First-principles data

## CuAu-I ordered InGaAs2 (P-4m2), O on As's site, In and Ga in alternate (001) planes (the real alloy is mostly random), charge +1, Cs symmetry, local vibrational mode: the 2nd highest of 2
PBEsol at r2SCAN's lattice results
harmonic wavenumber (64-site cell, one k-point): 383 cm-1

## gaseous CrBr3, name: chromium tribromide
ωB97X-D3(BJ) results
harmonic wavenumber (mode 1 of 6 in ascending order): 59 cm-1
harmonic wavenumber (mode 2 of 6 in ascending order): 66 cm-1
harmonic wavenumber (mode 3 of 6 in ascending order): 67 cm-1
harmonic wavenumber (mode 4 of 6 in ascending order): 241 cm-1
harmonic wavenumber (mode 5 of 6 in ascending order): 405 cm-1
harmonic wavenumber (mode 6 of 6 in ascending order): 406 cm-1

## (110)-oriented silicon with hydrogen surface termination outside the reaction site, band of the Si-H stretch of SiH bonded to three Si (2 modes per cell) at the reacting site before the step SiH2Cl2(g) → SiH2Cl* + Cl* (at two bonded surface atoms (bare Ge and bare Ge)), cell area 1.3 nm²
rev-vdW-DF2 results
harmonic wavenumber (intensity-weighted mean): 2064 cm-1

## gaseous GaClI, name: chloroiodogallium
ωB97X-D3(BJ) results
harmonic wavenumber (mode 1 of 3 in ascending order): 90 cm-1
harmonic wavenumber (mode 2 of 3 in ascending order): 243 cm-1
harmonic wavenumber (mode 3 of 3 in ascending order): 410 cm-1

## β-Si<sub>3</sub>N<sub>4</sub>(0001) with 6.0 NH<sub>2</sub>/nm² and 6.0 NH/nm², gain peak (mostly the scissor of NH2 bonded to Si) in the infrared difference spectrum (after less before, reacting groups only, field normal to the surface, 20 cm-1 line width) of the step N-H* + MoF6 → N-MoF5* + HF, cell area 1.5 nm²
r2SCAN+rVV10 results
remark: such values missed their lab check in r2SCAN+rVV10; the product may have lower forms
harmonic wavenumber: 1558 cm-1

## HfO<sub>2</sub>(-111) (monoclinic, hydroxylated, terminal OH 2.3/nm², bridging OH 2.3/nm²), band of the O-H stretch of hydrogen-bonded OH bonded to two Hf (one mode per cell) at the reacting site after the step O-H* + SiMe3(NMe2) → O-SiMe3* + HNMe2, cell area 1.3 nm²
DFT (PBEsol) results
remark: such values missed their lab check in r2SCAN+rVV10; the product may have lower forms
harmonic wavenumber: 2844 cm-1

## amorphous SiO<sub>2</sub> surface with 2.1 trimethylsiloxy and 2.1 OH groups per nm², band of the bend of OH bonded to Si (mixed with the motion of the slab's own bonds; Si-O stretch of OH bonded to Si; one mode per cell), cell area 1.5 nm²
r2SCAN+rVV10 results
remark: such values missed their lab check in r2SCAN+rVV10; one small patch, and a learned potential made the glass
harmonic wavenumber: 980 cm-1

## 4H-silicon carbide (P6<sub>3</sub>mc), antisite carbon on the silicon sublattice next to a scandium substitutional on silicon (C<sub>Si</sub>–Sc<sub>Si</sub>), 4H polytype, charge 0, Cs symmetry, local vibrational mode: the highest of 4, mainly a stretch of C-C
DFT (r2SCAN) results
harmonic wavenumber: 1254 cm-1
harmonic wavenumber (¹³C in place of ¹²C at the defect's C): 1228 cm-1
harmonic wavenumber (¹³C in place of ¹²C at a C 1.42 Å from the defect's C): 1233 cm-1

## zinc blende SiGe, vacancy on the silicon sublattice next to a hydrogen interstitial (V<sub>Si</sub>–H<sub>i</sub>), an ordered alloy, charge -1, C3v symmetry, local vibrational mode: the highest of 2, mainly a stretch of Ge-H
RPBE at r2SCAN's lattice results
remark: the ground state's spin is unsure; another spin is lower in r2SCAN
harmonic wavenumber (64-site cell, one k-point): 1911 cm-1

## bixbyite indium oxide, aluminum substitutional on indium next to a carbon substitutional on oxygen (Al<sub>In</sub>–C<sub>O</sub>), charge +2, C1 symmetry, local vibrational mode: the 7th highest of 7, in a phonon gap
DFT (r2SCAN) results
remark: its lab check passed, but had no case like this; the structure may be metastable in r2SCAN
harmonic wavenumber: 277 cm-1
harmonic wavenumber (¹³C in place of ¹²C at the defect's C): 277 cm-1

## monoclinic gallium oxide, carbon substitutional on oxygen next to a nitrogen substitutional on oxygen (C<sub>O</sub>–N<sub>O</sub>), charge +3, at a 3-fold site of O, C1 symmetry, local vibrational mode: the 2nd highest of 2, mainly a stretch of O-C
HSE06 at r2SCAN's lattice results
remark: its lab check passed, but had no case like this; the structure may be metastable in r2SCAN
harmonic wavenumber: 1113 cm-1

## pristine Cu(111), band of the up-and-down vibration of H bonded to three Cu (one mode per cell) at the reacting site after the step aniline → NHPh* + H* (aniline dissociates at a bond to H), cell area 0.9 nm²
r2SCAN+rVV10 results
remark: such values missed their lab check in r2SCAN+rVV10; the product may have lower forms
harmonic wavenumber: 1088 cm-1
harmonic wavenumber with D in place of H: 770 cm-1

## 2H-MoS2 (P63/mmc), Cl on S's site next to interstitial H, 2H polytype, at the measured lattice, charge 0, Cs symmetry, local vibrational mode: the highest of 5, mainly a stretch of Mo-H
RPBE results
harmonic wavenumber: 2082 cm-1

## NH<sub>2</sub>/H-terminated AlN(10-10) (one NH<sub>2</sub> on each surface Al, one H on each surface N), band of the Al-N stretch of NH2 bonded to Al and Mo (mixed with the rock of NH2 bonded to Al and Mo; wag of NH2 bonded to Al; one mode per cell) at the reacting site after the step N-H* + MoO2Cl2 → N-MoO2Cl* + HCl, cell area 0.9 nm²
r2SCAN+rVV10 results
remark: the product may have lower forms
harmonic wavenumber: 651 cm-1

## hydroxylated α-Al2O3(0001), with 15.3 bridging OH per nm², band of the bend of OH bonded to two Al and Hf (the lower in wavenumber of 2 such; 2 modes per cell) at the reacting site after the step O-H* + HfCl4 → O-HfCl3* + HCl, 1.4 nm² cell
DFT (PBEsol) results
remark: such values missed their lab check in r2SCAN+rVV10; the product may have lower forms
harmonic wavenumber (intensity-weighted mean): 827 cm-1

## gaseous SbCl2I, name: dichloroiodoantimony
ωB97X-D3(BJ) results
harmonic wavenumber (mode 1 of 6 in ascending order): 95 cm-1
harmonic wavenumber (mode 2 of 6 in ascending order): 108 cm-1
harmonic wavenumber (mode 3 of 6 in ascending order): 139 cm-1
harmonic wavenumber (mode 4 of 6 in ascending order): 230 cm-1
harmonic wavenumber (mode 5 of 6 in ascending order): 376 cm-1
harmonic wavenumber (mode 6 of 6 in ascending order): 390 cm-1

## (110)-oriented germanium with hydrogen surface termination outside the reaction site, band of the Ge-H stretch of GeH bonded to three Ge (2 modes per cell) at the reacting site before the step Si2H6(g) → Si2H5* + H* (at two bonded surface atoms (bare Ge and bare Ge)), cell area 1.4 nm²
rev-vdW-DF2 results
harmonic wavenumber (intensity-weighted mean): 1937 cm-1

## gaseous LaI3, name: lanthanum triiodide
ωB97X-D3(BJ) results
harmonic wavenumber (mode 1 of 6 in ascending order): 10 cm-1
harmonic wavenumber (mode 2 of 6 in ascending order): 33 cm-1
harmonic wavenumber (mode 3 of 6 in ascending order): 34 cm-1
harmonic wavenumber (mode 4 of 6 in ascending order): 153 cm-1
harmonic wavenumber (mode 5 of 6 in ascending order): 225 cm-1
harmonic wavenumber (mode 6 of 6 in ascending order): 225 cm-1

## monoclinic IGZO (P2/m), antisite zinc on the gallium sublattice next to a hydrogen interstitial (Zn<sub>Ga</sub>–H<sub>i</sub>), Ga and Zn ordered in rows, charge 0, Cs symmetry, local vibrational mode: the 2nd highest of 3, a bend or wag of H across its bond to O
HSE06 at r2SCAN's lattice results
harmonic wavenumber: 892 cm-1

## wurtzite GaN (P63mc), vacancy of N next to interstitial H, charge +2, C3v symmetry, local vibrational mode: the highest of 2, 2-fold degenerate
HSE06 at r2SCAN's lattice results
remark: the H fills the vacancy; may lie within the host's longitudinal optical band
harmonic wavenumber (72-site cell, one k-point): 794 cm-1